{"compound": "SiH4 on the bare (10-10) surface of wurtzite ZnO", "system": "undissociated, 0.75 molecules/nm²", "method": "RPA+rSE@PBEsol//r2SCAN+rVV10", "remark": "not checked against measurements; at best metastable, as a reacted form is lower in r2SCAN+rVV10", "ΔE_ads (negative means binding) [eV]": -0.47}
{"compound": "o-Hf0.75Zr0.25O2 (Pbcn)", "system": "stress-free, Hf24Zr8O64 SQS supercell, one configuration", "method": "r2SCAN+rVV10", "unit-cell volume per cation site [Å^3]": 36.58}
{"compound": "gaseous MoO2(OOH)Br", "method": "ωB97X-D3(BJ)", "permanent electric dipole moment (μ) [D]": 2.59}
{"compound": "near-interface Si dangling bond with three C neighbours at nitrided SiO2 on the (0001) and (000-1) faces of 4H-SiC", "system": "0.7 Å into the 4H-SiC from interface 1, the Si face, (0001), of 4H-SiC against nitrided SiO2, total charge 0, reaction: Si• + HF → Si-F + H", "method": "HISS", "remark": "one path at one site in one model; the reactants have a lower arrangement; the products have a lower arrangement; not checked against measurements", "total-energy change from initial to final state [eV]": -0.08}
{"compound": "insertion RhCl3(g) + SiCl2(g) → Rh(SiCl3)Cl2(g)", "method": "ωB97X-D3(BJ)", "remark": "a ground state's spin is unsure", "separation in the product of the rhodium and chlorine atoms whose bond was cleaved [Å]": 3.64, "Mayer bond order of the broken Rh-Cl bond in the product": 0.03, "product Rh-Si bond length (bond formed by the reaction) [Å]": 2.22, "Mayer bond index for the Rh-Si bond formed in the product": 1.08, "product Si-Cl bond length (bond formed by the reaction) [Å]": 2.01, "Mayer bond index for the Si-Cl bond formed in the product": 1.27}
{"compound": "disordered RuO2 layer on Ru(0001), with 3.8 OH per nm² (a model of ruthenium's native oxide)", "system": "reaction O-H* + Ru(tmm)(CO)3 → O-Ru(CO)3(tmm·H)* (Ru(tmm)(CO)3 = tricarbonyl(trimethylenemethane)ruthenium) at a full inhibitor layer of aniline (bound by aniline + OH* → C6H6N* + H2O; 3.8 per nm²), less one molecule per cell,, supercell area of 1.57 nm²", "method": "r2SCAN+rVV10", "remark": "not checked against measurements; one patch of a glass that a learned potential made", "ΔETS (vs. separated reactants) [eV]": 0.52, "ΔE‡ (from the adsorbed state) [eV]": 1.44, "transition-state energy difference between the inhibited and uninhibited surfaces (inhibited − uninhibited, each at its best site) [eV]": 0.61}
{"compound": "alpha-quartz SiO2", "system": "fluorine-hydrogen pair (F_i–H_i), charge -1, spin 1/2, about C1 symmetry, nucleus: O with 2 Si at 1.60 to 1.70 Å, 2.29 Å from the atom with the most spin", "method": "HSE06", "remark": "this charge is never the stable one", "¹⁷O A-tensor eigenvalue of smallest magnitude [MHz]": -22.5, "¹⁷O principal hyperfine coupling constant (middle by magnitude) [MHz]": -22.6, "¹⁷O HFC principal value Aii (greatest in magnitude) [MHz]": -47.8, "core-polarization contribution to the ¹⁷O isotropic hyperfine coupling constant [MHz]": 6.21}
{"compound": "aqueous cleavage of the Si-O bond of Si(OSiH3)2(SiH3)-OSiH3 (a cluster model of silicon's native oxide) by acid hydrolysis with H3O⁺", "system": "explicit solvation by 3 further H2O, 1 mol dm⁻³ etchant, by an associative mechanism", "method": "ωB97M-V/SMD//B3LYP-D4", "remark": "this method missed its lab check; in ωB97M-V/SMD it lies below a neighboring minimum, so is no barrier from that side; probably too high, as the hydronium must stay beside the bond", "G_rel of the Si–O bond-forming, H-transfer transition state TS1 (25 °C, zero at separated reactants) [kJ mol⁻¹]": 91.9}